Simulation summary

Crystal	Symmetry	Case	Functional	Remark	Result
AgCuIn2S4(102)	No. 82	outermost layer S, subsurface AgCuIn2S3, from the bulk band edges	HSE06 hybrid DFT	-	electron affinity 4.79 eV
MnU2N3	No. 71	-	r2SCAN meta-GGA	-	magnetization M 0.26 μB per atom
LaTi1.5Cr0.5Al20	No. 227	random solid solution	r2SCAN meta-GGA	-	mean abs. μ_spin in Cr spheres 1.46 Bohr magnetons
LaSc0.125Lu0.875O3	No. 62	random solid solution	r2SCAN meta-GGA	-	V/N 14.5 Å³/atom
gallium arsenide	-	As-site Te paired with a missing As atom	HSE06 hybrid DFT	Te_As–v_As can rearrange into a lower defect	metastable charge-state transition level (+2/+1) referenced to the VBM 0.67 eV; metastable charge-state transition level (+2/+1) under the CBM 0.68 eV
Sr2O(CN2)	No. 166	interstitial O	r2SCAN with HSE06 band edges	further charges may be stable	charge-state transition level (0/-2) referenced to the VBM 2.36 eV; charge-state transition level (0/-2) under the CBM 2.55 eV
Li2ScIO6	R3	C on O's site, site 9b at 0.01 0.38 0.45	HSE06 hybrid DFT	-	charge-state transition level (+4/+2) referenced to the VBM 1.46 eV; charge-state transition level (+4/+2) under the CBM 3.21 eV; charge-state transition level (+2/0) referenced to the VBM 2.96 eV; charge-state transition level (+2/0) under the CBM 1.70 eV
TaIrS4	No. 31	-	r2SCAN+rVV10	-	first-neighbor distance r(Ta–S) 2.33 angstrom; first-neighbor distance r(Ir–S) 2.37 angstrom
Ca2Bi2Se5	No. 164	Se-site F, Wyckoff position 2d (1/3, 2/3, 0.8), most favorable growth conditions for the defect	r2SCAN+rVV10 with HSE06 band edges	further charges may be stable	defect formation energy at mid-gap 1.17 eV
niobium iron antimonide half-Heusler	-	missing Sb atom	r2SCAN with HSE06 band edges	-	charge-state transition level (0/-1) referenced to the VBM 0.71 eV; charge-state transition level (0/-1) under the CBM 0.56 eV; charge-state transition level (-1/-2) referenced to the VBM 0.82 eV; charge-state transition level (-1/-2) under the CBM 0.45 eV; charge-state transition level (-2/-3) referenced to the VBM 0.92 eV; charge-state transition level (-2/-3) under the CBM 0.34 eV
Nb3VSe6(0001)	No. 182	outermost layer 3 Se, subsurface 3 Nb	r2SCAN meta-GGA	-	electron work function 5.72 eV
KSb2Se4(10-1)	No. 2	outermost layer K, subsurface Se, from the bulk band edges	HSE06 hybrid DFT	-	electron affinity 2.81 eV
Ir4Si5	P21/m	(001) surface, ending in Si over Si and 2 Ir	r2SCAN meta-GGA	-	electron work function 4.30 eV
C8H4O4Sn(20-1)	No. 5	outermost layer H (out of HC), subsurface HO (out of HCO), C, C (out of HCO), C (out of HC) and C, from the bulk band edges	r2SCAN+rVV10	-	E_vac − E_VBM 6.26 eV
Ca4GaNbO8(10-1)	No. 14	outermost layer Ca, subsurface O, from the bulk band edges	r2SCAN meta-GGA	-	electron affinity 1.21 eV
SrCa2BiN	P4/mmm	O on N's site	r2SCAN+rVV10 with HSE06 band edges	-	charge-state transition level (+1/0) referenced to the VBM 0.82 eV; charge-state transition level (+1/0) under the CBM 0.01 eV
cotunnite-type calcium hydride	-	Ca-site La, optimal growth conditions for forming the defect	r2SCAN with HSE06 band edges	further charges may be stable	defect formation energy at mid-gap -0.37 eV
C10H12CoNO7P	P-1	-	HSE06 hybrid DFT	-	theoretical electronic band gap of a single layer 3.01 eV
ZnH2Se2O8(010)	No. 14	outermost layer O (out of 3 O), subsurface Se, 2 O (out of 3 O), O and ZnH, from the bulk band edges	HSE06 hybrid DFT	-	electron affinity 5.85 eV
TbCu4In(100)	No. 216	outermost layer Tb, subsurface 2 Cu and, on the other side, outermost layer 2 Cu, subsurface In	r2SCAN meta-GGA	-	avg. surface energy γs 1.62 J m⁻²; mean tensile surface stress averaged over in-plane directions 2.4 N/m
rubidium tetracyanoplatinate	No. 74	N-site S, 8g, (x, y, z) = (0.25, 0.53, 0.25), μi fixed by the compound's decomposition phases	r2SCAN with HSE06 band edges	-	defect formation energy at mid-gap 3.25 eV
ordered CuIn0.5Al0.5S2	No. 82	Al-site Mg	r2SCAN with HSE06 band edges	-	charge-state transition level (0/-1) referenced to the VBM 0.16 eV; charge-state transition level (0/-1) under the CBM 1.91 eV
stannite-type CZTS	-	excess electron self-trapped as a small polaron	r2SCAN meta-GGA	no self-trapped carrier was found	energy gain upon self-trapping 0.00 eV
Rb2CuTaSe4	No. 70	excess electron self-trapped as a small polaron	r2SCAN+rVV10	no self-trapped carrier was found	energy gain upon self-trapping 0.00 eV
Li2Cu2TeO6(001)	No. 12	outermost layer a half layer of Li, subsurface 2 O, pattern: 1 of 2 that end so	r2SCAN meta-GGA	-	magnetization integrated within the sphere around each topmost Cu atom 0.65 Bohr magnetons
natrotantite (Na2Ta4O11)	-	missing Ta atom, 6b site (0, 0, 0), under growth conditions most favorable to the defect	r2SCAN with HSE06 band edges	-	energy of formation for net charge -5 with the electron chemical potential at the VBM 17.74 eV
RbMnF4·H2O(101)	No. 15	outermost layer Rb, subsurface FH	r2SCAN+U	-	outward relaxation of surface Rb atoms relative to the slab center -0.16 angstrom
cadmium indium sulfide(110)	No. 227	outermost layer a half layer of S, subsurface a half layer of In, a half layer of S and CdInS2, from the bulk band edges	r2SCAN meta-GGA	-	E_vac − E_VBM 6.87 eV
Ag2BeSiTe4	No. 82	neutral missing Be atom, Be-rich chemical potentials	r2SCAN+rVV10	-	formation energy without structural relaxation 1.86 eV; Δμ_tot 0.0 Bohr magnetons
MgZnRhO4(101)	No. 74	outermost layer a half layer of Mg, subsurface Zn	r2SCAN meta-GGA	-	outward relaxation of surface Mg atoms relative to the slab center -0.17 angstrom
weberite-type Y3TaO7	No. 20	Y-site Zr, growth environment most conducive to this defect, lattice site 8c (0.23, 0.27, 0.26)	r2SCAN with HSE06 band edges	further charges may be stable	energy of formation for net charge +1 with the electron chemical potential at the VBM -3.46 eV
Hf3AlN(130)	No. 63	outermost layer Al, subsurface 3 Hf	r2SCAN meta-GGA	-	direction-averaged surface stress (tensile positive) 2.1 N/m